compound, symmetry, case, method, remark, result, observed
NbVCO, R3m, "(11-20) surface, 6.1 Å film", DFT-PBEsol, -, surface energy σ 2.61 J m-2, -
monoclinic hafnium zirconium niobium sulfide (Hf2ZrNb2S10), #8, "two-dimensional (2D) nanosheet, 1L", PBE+D3(BJ), -, nearest-neighbor distance averaged over all atoms 2.506 Å; thickness between the outermost atoms 3.125 Å; a-axis lattice constant 3.506 Å; b lattice parameter 30.41 Å, -
rhombohedral scandium zinc aluminum oxide (ScZnAlO4), #160, "(11-20) surface, 6.5 Å thick", HSEsol, -, theoretical Eg (direct) 4.183 eV, -
CoCuSi4, R-3m, "(11-20) surface, 5.8 Å film", MACE-MPA-0 (machine-learned potential), -, surface energy σ 1.01 J m-2, -
ScCoTe, F-43m, "(110) surface, 4.3 Å film", PET-OMat-S (machine-learned potential), -, surface energy σ 1.04 J m-2, -
triclinic CdZnAsPS6, #1, -, rev-vdW-DF2, doubtful: it includes the strain energy of another functional's geometry, formation energy per atom -0.40 eV per atom, -
Nb2O5, Pmmn, "(010) surface, 13.0 Å film", DFT-PBEsol, -, ionization potential (IP) 5.59 eV, Nb2O5 (phase not stated): ionisation energy = 7.79 eV
trigonal TaSi4C5, #156, "As_C (site 3 of 5), on 1 of 20 sublattice sites", DFT (LDA), -, DOS within ~0.4 eV of EF 0.174 states/eV per atom, -
monoclinic tungsten molybdenum telluride (WMoTe4), #8, "two-dimensional (2D) nanosheet, 1L", DFT-HSE06, -, electron affinity χ 3.44 eV, -
SnGe, F-43m, -, DFT (LDA), -, average volume per atom 27.3 Å^3/atom, -
cubic K4BrCl3, #221, -, revPBE+D3(BJ), doubtful: it includes the strain energy of another functional's geometry, mixing enthalpy with respect to Fm-3m KCl and Fm-3m KBr 8.066 meV/atom, -
tetragonal BaZnAsF, #129, "neutral V_Ba, 32-atom simulation cell, with respect to the elemental phases", DFT-PBEsol, doubtful, formation enthalpy 5.23 eV, -
monoclinic CaCdSi2O6, #15, -, DFT (LDA), -, average volume per atom 11.7 Å^3/atom, -
orthorhombic titanium silicide (TiSi), #65, "(010) surface, 8.4 Å thick", WC, doubtful: it includes the strain energy of another functional's geometry, surface energy σ 1.36 J m-2, -
GeCr2SiSe6, -, sheet, DFT-PBE, -, a-axis lattice constant 6.320 Å; thickness between the outermost atoms 3.252 Å, -
rhombohedral intermetallic CuFe, #166, "(11-20) surface, 8.7 Å thick", DFT-PBEsol, -, DOS within ~0.2 eV of EF 0.797 states/eV per atom; DOS spin polarization near EF -56.42 %; largest atomic spin magnetic moment 2.818 μ_B, -
stishovite (SiO2), P42/mnm, "(001) surface, 8.1 Å film", HSE06@PBE, -, electron affinity χ 3.65 eV, SiO2 (phase not stated): electron affinity = 0.9 eV
YCl, R-3m, "sheet, 3 layers", DFT (LDA), doubtful: it includes the strain energy of another functional's geometry, cleavage energy 0.13 J m-2, -
hexagonal Ti2SiGe, #187, -, DFT-PBEsol, -, a-axis lattice constant 3.474 Å; cell length c 6.478 Å; theoretical density 4.818 g/cm³; nearest-neighbor distance averaged over all atoms 2.567 Å; minimum interatomic distance 2.556 Å, -
Al, -, "(0001)-oriented slab, ~12 Å thick, outermost Al replaced by Co", revPBE, doubtful, DOS within ~0.2 eV of EF 0.682 states/eV per atom, -
trigonal Cd2PI, #156, "(11-20) surface, 8.7 Å thick", PBEsol+D3, -, electron affinity χ 3.96 eV, -
rhombohedral ZnSiN2, #160, -, PBE+D3(BJ), -, elastic stiffness coefficient c44 75.11 GPa, -
tetragonal gamma-LiAlO2, -, -, HSE06@PBE, -, theoretical Eg (direct) 6.263 eV, -
hexagonal Hf3AsPS3, #174, -, revPBE, -, average volume per atom 20.4 Å^3/atom, -
hafnium zirconium sulfide (HfZr2S6), -, "neutral V_Zr in a sheet, 27-site supercell", DFT-PBEsol, doubtful, electron affinity χ 5.15 eV, -
In2Ga3N5, C2, -, DFT-PBEsol, -, "harmonic average of the effective mass of holes over crystal directions 0.201 m0; Hill shear modulus 79.95 GPa; Young's modulus (Voigt–Reuss–Hill average) 206.4 GPa; maximum zone-centre vibrational frequency of the computational cell 635.6 1/cm; VRH Poisson's ratio 0.291; hardness (Vickers, empirical estimate) 12.07 GPa", -
monoclinic Sn2GeSiO8, #5, -, DFT-r2SCAN, -, a-axis lattice constant 7.059 Å; b lattice parameter 7.083 Å; cell length c 7.587 Å, -
hafnium platinum sulfide (HfPt2S6), -, two-dimensional (2D) nanosheet, DFT (LDA), -, ionization potential (IP) 6.27 eV, -
KHgAs, P63/mmc, -, r2SCAN+D4+SOC, doubtful: it includes the strain energy of another functional's geometry, formation energy per atom -0.47 eV per atom, -
orthorhombic intermetallic WMo2, #69, "(100) surface, 6.3 Å thick", DFT-r2SCAN, -, surface energy σ 3.70 J m-2, -
hexagonal Li3P, #194, "(10-10) surface, 10.9 Å thick", DFT-HSE06, -, electron affinity χ 3.23 eV, -
tetragonal Ga3N2As, #119, "(100) surface, 7.0 Å thick", PBE+D3, doubtful: it includes the strain energy of another functional's geometry, surface energy σ 0.93 J m-2, -